Compound & System & Method & Remark & XPS chemical shift of Ga 2p3/2 from the substrate component [eV] & ΔBE_initial(Ga 2p3/2) vs. substrate peak [eV] & Screening component of the substrate-referenced gallium 2p3/2 binding-energy shift [eV] \\
\hline
non-crystalline InGaZnO4 carrying 6.9 OH per nm² of surface & surface Ga atom (bonded to H and 3 O; 1.0 Å below the adsorbate-free surface's top heavy atom) beside reacted SiH(NMe2)3 (split into C6H18N3Si (on O) and H (on Ga)), coverage 0.86 per nm² & r²SCAN ΔSCF on r²SCAN+rVV10 geometries & its lab check passed, but had no case like this; one small patch, and a learned potential made the glass; the surface is metastable, as it has a lower form; other products may be lower & 0.25 & 0.06 & 0.19 \\
bare β-Ga2O3(010) & surface Ga atom (bonded to 5 O; 1.7 Å below the adsorbate-free surface's top heavy atom) beside the adsorbed product of the step HfCl4 → HfCl3* + Cl*, coverage 0.73 per nm² & r²SCAN ΔSCF on r²SCAN+rVV10 geometries & its lab check passed, but had no case like this; the surface is metastable, as it has a lower form; the product may have lower forms & 0.80 & 0.88 & -0.08 \\